Simulation summary

At the DFT-LDA level, SrCaMgPAs [#36] (under 1 GPa pressure) shows a computed E_g^dir of 1.077 eV.
At the DD-r2SCANH level, β-Ga₂O₃ [#12] (biaxial ε_∥ = +1.5%, (010) plane) shows a computed E_g^dir of 5.320 eV. Experiment gives unstrained Ga2O3 (β, C2/m) a smallest direct gap of 4.9 eV (ARPES).